DFT results

- As₂BRb₃ (space group Immm): r2SCAN+rVV10 density 3.35 g/cm³, energy above competing phases 19 meV/atom, cohesive energy 2.97 eV/atom [measured: As2BRb3 (phase not stated): density 3.334 g/cm³ (monoclinic, calculated from X-ray cell)]
- AgAl₂CuO₄ (space group C2/c): r2SCAN+rVV10 density 5.80 g/cm³, cohesive energy 5.54 eV/atom
- As₄Cd₄Sr₇Te₅ (space group R-3m): r2SCAN+rVV10 density 5.35 g/cm³, energy above competing phases 14 meV/atom, cohesive energy 3.57 eV/atom
- In₂Se₃ (space group P31m): r2SCAN+rVV10 density 5.77 g/cm³, energy above competing phases 26 meV/atom, cohesive energy 3.33 eV/atom [measured: In2Se3 (P63/mmc): density 5.67 g/cm³; In2Se3 (phase not stated): cohesive energy 3.05 eV per atom (heats of formation)]